Computed values

crystal & space group & theory & bulk elastic modulus [GPa] \\
\hline
CaTi2Ir2 & I4/mmm & MACE-MPA-0 (machine-learned potential) & 116 \\